Within DFT (PBE), Zn2Ni3NbSb3 in Imm2 is found to have a cell volume per atom of 17.9 Å³/atom. Within r2SCAN meta-GGA, MnZn2O3 in Cmc2_1 is found to have a mass density of 5.28 g/cm³, a signed distance to the hull of all other phases (positive above) of 17 meV atom⁻¹ and an energy of cohesion of 4.16 eV per atom. Within r2SCAN meta-GGA, Ni2Na2O4I in Cm is found to have a mass density of 4.33 g/cm³, a signed distance to the hull of all other phases (positive above) of 32 meV atom⁻¹ and an energy of cohesion of 3.95 eV per atom. Within r2SCAN+U, NiK3F6 in C2/m (remark: the magnetic order is undecided) is found to have a largest local moment of 0.90 μ_B, a magnetization of 0.07 T and an energy advantage of parallel spin alignment over the best alternative arrangement of 0.0 meV per magnetic atom. Within r2SCAN meta-GGA, Zr3FeSb5 in P-62m is found to have a formation energy of -0.32 eV per atom. FeReF7 in Cm was studied in r2SCAN+U, where its mass density equals 5.00 g/cm³. Co2FeNb in Fm-3m was studied in r2SCAN meta-GGA, where its formation energy equals -0.12 eV per atom. Within optB86b-vdW, PtK2Te2 in Immm is found to have a formation energy of -0.82 eV per atom. SnInCu3Se5 in Cm was studied in r2SCAN+rVV10, where its cell volume per atom equals 23.5 Å³/atom. Within r2SCAN+rVV10, Hf4B4Bi3 in P-3m1 is found to have a net magnetization of 0.00 Bohr magnetons per atom. When GaLiS2 (Pna21) is measured, the density is 2.94 g/cm³ (calculated X-ray density). Within r2SCAN meta-GGA, GaLiS2 in I-42d is found to have a mass density of 2.93 g/cm³, a signed distance to the hull of all other phases (positive above) of -103 meV atom⁻¹ and an energy of cohesion of 3.77 eV per atom. Within DFT (PBE), V7B6S6 in R-3 is found to have a mass density of 4.53 g/cm³, a signed distance to the hull of all other phases (positive above) of 26 meV atom⁻¹, an energy of cohesion of 5.78 eV per atom and a total DOS at the Fermi energy of 0.36 per eV per atom. Within r2SCAN meta-GGA, Zn2CaF6 in Aea2 is found to have a mass density of 4.34 g/cm³ and an energy of cohesion of 4.27 eV per atom. TaCsB2O6 in Pmn2_1 was studied in r2SCAN meta-GGA, where its mass density equals 4.90 g/cm³ and its energy of cohesion equals 6.60 eV per atom. Within HSE06 hybrid DFT, HfAg3KSe4 in P-43m is found to have a calculated band gap E_g of 2.09 eV. Fe3Li5O8 in P2/m was studied in r2SCAN+U, where its formation energy equals -1.83 eV per atom. Within DFT (PBE), Mn2Ta in Fd-3m is found to have an elastic shear modulus of 83 GPa and a modulus of elasticity of 220 GPa. Within r2SCAN meta-GGA, IrSmBa in P-42_1m is found to have a mass density of 8.58 g/cm³ and a total DOS at the Fermi energy of 0.68 per eV per atom. Mn3Cu4O8 in P2/m was studied in DFT (PBEsol), where its net magnetization equals 0.48 Bohr magnetons per atom. BaAg2SiS4 in I222 was studied in r2SCAN meta-GGA, where its formation energy equals -1.07 eV per atom. GaNbBr8 in Cmcm (no spin) was studied in r2SCAN+rVV10, where its cell volume per atom equals 31.6 Å³/atom. Within r2SCAN+U, WMnMg2O6 in R3 is found to have a largest local moment of 4.17 μ_B, a magnetization of 0.00 T and an energy advantage of parallel spin alignment over the best alternative arrangement of -3 meV per magnetic atom. Within r2SCAN meta-GGA, Mn2Pt3C6N6 in P-31m is found to have a mass density of 5.83 g/cm³, an energy of cohesion of 5.71 eV per atom and a total DOS at the Fermi energy of 0.069 per eV per atom. When LiReO4 (phase not stated) is measured, the formation enthalpy is -1060.4 kJ/mol (298.15 K). LiReO4 in P63mc was studied in r2SCAN meta-GGA, where its formation energy equals -1.98 eV per atom. La2ReO5 in I4/m was studied in DFT (PBE), where its calculated minimum direct band gap equals 1.07 eV. Within r2SCAN meta-GGA, In2Mg2Se5 in C2 is found to have a net magnetization of 0.00 Bohr magnetons per atom. Within r2SCAN meta-GGA, KTaS3 in Pnma is found to have a cell volume per atom of 27.8 Å³/atom. W4MoRe3 in P-4m2 was studied in DFT (PBE), where its formation energy equals 0.04 eV per atom. Ti3AsH in Cmcm was studied in r2SCAN meta-GGA, where its mass density equals 5.52 g/cm³, its signed distance to the hull of all other phases (positive above) equals 21 meV atom⁻¹, its energy of cohesion equals 4.57 eV per atom and its total DOS at the Fermi energy equals 0.51 per eV per atom. Within vdW-DF3-opt2, As2Se2S in Cm is found to have a formation energy of -0.09 eV per atom. Au2InBSe4 in C2/c was studied in HSE06 hybrid DFT, where its calculated band gap E_g equals 1.24 eV. Within DFT (PBE), Y2TlF7 in C2/m is found to have a formation energy of -3.62 eV per atom.